formula; space group; theory; heat of formation [eV/atom]
AsGaP₂S₆; R3, rhombohedral; LDA; -0.25